First-principles data

## BeHg4Te5, (010) slab, thickness t ≈ 9 Å (ordered-cell indices)
HSE06 results
calculated band gap: 1.57 eV

## cubic ZrCu2Ga in Fm-3m, (110) surface, 6.5 Å thin film
HISS results
calculated band gap: 0.00 eV

## monoclinic Pt5Al in C2/m, (100) surface, 11.5 Å thin film
r²SCAN+SOC results
calculated band gap: 0.00 eV

## trigonal Mg3RhPt2 in P-3m1, (10-10) surface, 11.4 Å thin film
HSE06 results
calculated band gap: 0.00 eV

## trigonal NaLiZnO2 in P3m1
HSE06 results
calculated band gap: 3.42 eV

## orthorhombic PtAl3 in Pnma, (100) surface, 13.7 Å thin film
HSE12s results
calculated band gap: 0.00 eV

## NpSb2 in Cmce, (110) surface, 8.6 Å film
r2SCAN results
calculated band gap: 0.00 eV

## orthorhombic Hf4Bi3Sb5 in Fmm2
HSE12s+SOC results
calculated band gap: 0.00 eV